{"compound": "H2FeO2", "system": "sheet, +1% biaxial strain in its plane", "method": "MACE-MPA-0 (machine-learned potential)", "remark": "without LO-TO splitting", "highest zone-center phonon frequency [cm-1]": 3792}
{"compound": "BePbAs2", "space_group": "R3m", "method": "DFT-LDA", "remark": "doubtful; without LO-TO splitting", "highest zone-center phonon frequency [cm-1]": 475}
{"compound": "TaNb2SbO10", "space_group": "Pm", "method": "MACE-MPA-0 (machine-learned potential)", "remark": "without LO-TO splitting", "highest zone-center phonon frequency [cm-1]": 894}
{"compound": "Sc3InN4", "space_group": "I4/mmm", "method": "MACE-MPA-0 (machine-learned potential)", "remark": "without LO-TO splitting", "highest zone-center phonon frequency [cm-1]": 502}